Computed values

reaction Mo((CH3)3CN)* → Mo(CH3C(CH2)(CH3)N)* + H* on Mo(321) | RPBE//rev-vdW-DF2 (remark: this method puts whole depositions too far uphill) | ΔE of reaction with adsorbates at infinite separation 0.14 eV
a-HfO$_{2}$ slab with 6.7 surface OH per nm², reaction Hf(NMe2)4 → HfC8H24N4(H)* (in which the surface's O-H bond parts, with what it took from the surface in brackets; Hf(NMe2)4 = tetrakis(dimethylamido)hafnium) at a full inhibitor layer of butanethiol (bound by BuSH + OH* → C4H9S* + H2O; 3.3 per nm²), surface cell area 1.19 nm² | optB88-vdW//r2SCAN+rVV10 (remark: not checked against measurements; one patch of a glass that a learned potential made) | energy change of reaction from isolated reactants to adsorbed products -1.86 eV
clean Cu(111), reaction BuNH2 → C4H10N* + H* (by C-H scission; BuNH2 = butylamine), surface cell area 0.88 nm² | r2SCAN+rVV10 (remark: not checked against measurements; the product is barely a minimum) | energy change of reaction from isolated reactants to adsorbed products 0.07 eV
the reaction CH3C* → CH3* + C* on Ir(211) | r2SCAN+rVV10//rev-vdW-DF2 (remark: not checked against measurements) | ΔE of reaction with adsorbates at infinite separation 0.10 eV
bond scission of adsorbed SiF$_{3}$CH$_{3}$ that gives CH$_{3}$* and SiF$_{3}$* on the Si-terminated (110) surface of Mo$_{3}$Si | rev-vdW-DF2 (remark: not checked against measurements) | ΔE of reaction with adsorbates at infinite separation -0.25 eV
clean Ru(0001), reaction [C2H5O]* + Ru(PhEt)(Et-chd) → [C2H5O]Ru(PhEt)* + Et-chd (Ru(PhEt)(Et-chd) = (1-ethyl-1,4-cyclohexadiene)(ethylbenzene)ruthenium) at a full inhibitor layer of ethanol (bound by EtOH → C2H5O* + ½ H2; 5.7 per nm²), surface cell area 1.57 nm² | optB88-vdW//r2SCAN+rVV10 (remark: not checked against measurements) | ΔE, separated reactants → separated products 2.50 eV
reaction RhCp(CO)2* + O* → RhCp(CO)* + CO2* on Rh(211) | r2SCAN+rVV10//rev-vdW-DF2 (remark: this method puts whole depositions too far uphill; a bond is so stretched that an adsorbate may be little more than its pieces; the slab's lower magnetic state isn't used) | ΔE of reaction with adsorbates at infinite separation 0.14 eV
reaction of surface-bound Mo(NH$_{2}$)F$_{3}$ with one hydrogen adatom that leaves Mo(NH$_{2}$)F$_{2}$ and HF adsorbed on the Mo/N-terminated (001) face of beta-phase Mo$_{2}$N | RPBE//rev-vdW-DF2 (remark: this method puts whole depositions too far uphill) | ΔE of reaction with adsorbates at infinite separation 1.57 eV
the reaction CH3CH* → CH3C* + H* on Si-terminated TiSi(210) (axes b < c < a) | r2SCAN+rVV10//rev-vdW-DF2 (remark: not checked against measurements) | ΔE of reaction with adsorbates at infinite separation 0.39 eV
the reaction SiI3CH3* → CH3* + SiI3* on Si-terminated C49-TiSi2(021) (axes a < c < b) | r2SCAN+rVV10//rev-vdW-DF2 (remark: not checked against measurements; the surface itself rearranges; an adsorbate has partly split) | ΔE of reaction with adsorbates at infinite separation -1.07 eV
CH$_{3}$CH(CH$_{2}$)NCHCNC(CH$_{2}$)CH$_{2}$* → CH$_{3}$CH(CH$_{2}$)NCHCNCCH$_{2}$* + CH$_{2}$* over Ni-terminated δ-Ni$_{2}$Si (100) (b < a < c) | optB88-vdW//rev-vdW-DF2 (remark: not checked against measurements) | ΔE of reaction with adsorbates at infinite separation 0.92 eV
the reaction AlHF* → AlF* + H* on Al-terminated Al3Ta(110) | r2SCAN+rVV10//rev-vdW-DF2 (remark: this method puts whole depositions too far uphill) | ΔE of reaction with adsorbates at infinite separation 0.84 eV
hydroxylated bixbyite In2O3(111), with 3.4 bridging OH per nm², reaction O-H* + O-ZnEt* → (O)2Zn* + C2H6 (later ligand exchange; following O-H* + ZnEt2 → O-ZnEt* + C2H6; the grafted Zn is bonded to one O and one OH of the surface), 1.78 nm² cell | r2SCAN+rVV10 (remark: not checked against measurements; may be largely strain) | net reaction energy to the desorbed, separated products 1.31 eV | energy change of reaction up to the adsorbed products 0.98 eV | energy required to desorb the gaseous product 0.33 eV
reaction SiF* → F* + Si* on Si-terminated hexagonal MoSi2(10-11) | r2SCAN+rVV10//rev-vdW-DF2 (remark: not checked against measurements) | ΔE of reaction with adsorbates at infinite separation 0.06 eV
dissociation of adsorbed CHCHCHC into adsorbed CHCHCH and adsorbed C on the Si-terminated (112) surface of tetragonal WSi$_{2}$ | RPBE//rev-vdW-DF2 (remark: not checked against measurements; the surface itself rearranges) | ΔE of reaction with adsorbates at infinite separation 0.87 eV
bare WC(0001), ending in W, reaction aniline → C6H6N* + H* (by C-H scission), surface cell area 0.88 nm² | RPBE//r2SCAN+rVV10 (remark: not checked against measurements) | ΔE$_{rxn}$ (separated reactants → adsorbed products, surface annealed) -1.06 eV
hydrogen-free a-SiOC containing 9 at.% carbon (Si$_{42}$C$_{10}$O$_{64}$ cell), reaction Si-C + H2O → Si-OH + H-C of one molecule with one Si-C bond, for cleavage of one typical Si–C bond of length 1.87 Å, Si center bound to 2 O and 2 C, departing C bound to 4 Si, angles at C of 101°, 105° and 127° to the bond | PBE0-D3(BJ) on r2SCAN+rVV10 geometries (remark: the same calculation in r2SCAN+rVV10 missed its lab check on reaction energies; the glass is a bond-switching model) | E(product) − E(empty glass) − E(free molecule) 1.52 eV
clean InN(11-20), reaction Ge (adatom) + In (top layer) → Ge (top layer) + In (adatom) (an adatom's exchange into the top layer), 1.40 nm² cell | r2SCAN+rVV10 (remark: not checked against measurements) | reaction energy -1.38 eV
*CH$_{3}$C(C)CH$_{3}$ → *CH$_{3}$C(C)CH$_{2}$ + *H on TaSi$_{2}$(10-12) (Si-terminated) | rev-vdW-DF2 (remark: not checked against measurements; the surface itself rearranges) | ΔE of reaction with adsorbates at infinite separation -0.24 eV
a-SiO$_{2}$ slab with 4.1 surface OH per nm², reaction [C11H19O2]* + Mo(CO)6 → [C11H19O2]Mo(CO)5* + CO at a full inhibitor layer of 2,2,6,6-tetramethyl-3,5-heptanedione (enol) (bound by Hthd + OH* → C11H19O2* + H2O; 1.4 per nm²), less one molecule per cell,, surface cell area 1.45 nm² | ωB97M-V//r2SCAN+rVV10 (remark: not checked against measurements; one patch of a glass that a learned potential made; other bonds change too; the slab has a lower form) | energy change of reaction from isolated reactants to adsorbed products 0.86 eV | ΔE, separated reactants → separated products 1.12 eV
CH$_{2}$CCH$_{2}$* dissociation to CH$_{2}$CCH* + H* on the IrAl(110) surface exposing both Al and Ir | RPBE//rev-vdW-DF2 (remark: not checked against measurements) | ΔE of reaction with adsorbates at infinite separation -0.72 eV
clean TiN (100) facet, reaction MoCl5 → MoCl4* + Cl* at a full inhibitor layer of benzotriazole (bound by benzotriazole → C6H4N3* + ½ H2; 5.0 per nm²), less one molecule per cell,, surface cell area 1.78 nm² | optB88-vdW//r2SCAN+rVV10 (remark: not checked against measurements) | energy change of reaction from isolated reactants to adsorbed products -1.14 eV
H-terminated Si(111) with one H per top-layer Si atom, etch step (*Si)2SiF2 → the surface without it + SiF2(g) (SiF2 leaving; once the site has reacted with 1 HF), 1.15 nm² supercell | rev-vdW-DF2//r2SCAN+rVV10 (remark: r2SCAN+rVV10 missed its lab check on desorption) | energy change of reaction through to fully separated products 2.65 eV
rearrangement of adsorbed Ta(CH$_{3}$O)$_{3}$(NH$_{2}$) to adsorbed Ta(CH$_{3}$OH)(CH$_{3}$O)$_{2}$(NH) on the N-terminated (10-11) surface of ε-TaN | optB88-vdW//rev-vdW-DF2 (remark: this method puts whole depositions too far uphill) | ΔE of reaction with adsorbates at infinite separation 0.78 eV
the reaction dmbd* → CH3C(CH)C(CH2)CH3* + H* on Ru/Si-terminated CsCl-type RuSi(110), dmbd: 2,3-dimethylbutadiene | rev-vdW-DF2 (remark: not checked against measurements) | ΔE of reaction with adsorbates at infinite separation 0.41 eV
amorphous SiBCN containing 8 atomic percent hydrogen (modeled as Si$_{28}$B$_{24}$N$_{54}$C$_{8}$H$_{10}$), reaction B-N + H2O → B-OH + H-N of one molecule with one B-N bond, minimum encountered when sampling such bonds | PBE0-D3(BJ) on r2SCAN+rVV10 geometries (remark: the same calculation in r2SCAN+rVV10 missed its lab check on reaction energies; the glass is a bond-switching model; this glass's gap and easiest reactions may be those of defects) | E(product) − E(empty glass) − E(free molecule) -2.34 eV
CH$_{3}$CHCH$_{2}$N(CH$_{3}$)CH$_{3}$* dissociation to CH$_{3}$CHCHN(CH$_{3}$)CH$_{3}$* + H* on the NiSi(111) surface exposing both Ni and Si | optB88-vdW//rev-vdW-DF2 (remark: not checked against measurements) | ΔE of reaction with adsorbates at infinite separation -0.10 eV
otherwise clean Si0.25Ge0.75(001)-2×1, strained to the lattice of Si (−3.0%), reaction H* + H* → H2(g) (recombinative desorption) at neighbouring atoms of two dimers in one row (Si-H and Si-H), 2.36 nm² cell | HSE06-D3(BJ)//r2SCAN+rVV10 (remark: not checked against measurements; a state with two lone dangling bonds may have a lower, spin-polarized form; one random arrangement of the alloy) | net reaction energy to the desorbed, separated products 1.67 eV | energy change of reaction up to the adsorbed products 1.57 eV | energy required to desorb the gaseous product 0.10 eV
amorphous Al2O3 with 7.2 OH per nm², reaction [C2H5S]* + MoCl5 → Cl* + [C2H5S]MoCl4 at a full inhibitor layer of ethanethiol (bound by EtSH + OH* → C2H5S* + H2O; 4.5 per nm²), less one molecule per cell,, 1.11 nm² cell | optB88-vdW//r2SCAN+rVV10 (remark: not checked against measurements; one patch of a glass that a learned potential made; the slab has a lower form) | ΔE, separated reactants → separated products -0.73 eV
(100)-oriented MgO with a clean surface, ligand transfer O* + SO2Cl2 → O-SO2Cl* + Cl*, which hands Cl to a top Mg atom (originally bonded to 5 O), 1.41 nm² supercell | RPBE//r2SCAN+rVV10 (remark: not checked against measurements; the ligand ends on another atom) | reaction energy relative to the separated reactants -0.49 eV
the reaction CH3CCH* → CH2CCH* + H* on Si-terminated CoSi2(111) | r2SCAN+rVV10//rev-vdW-DF2 (remark: not checked against measurements) | ΔE of reaction with adsorbates at infinite separation 0.57 eV
cyclo[C(CH$_{2}$CH$_{3}$)(SiCl)CHCHCHCH](ads) → cyclo[C(CH$_{2}$CH$_{3}$)(Si)CHCHCHCH](ads) + Cl(ads) over Si-terminated NiSi$_{2}$ (111) | r2SCAN+rVV10//rev-vdW-DF2 (remark: not checked against measurements) | ΔE of reaction with adsorbates at infinite separation -0.11 eV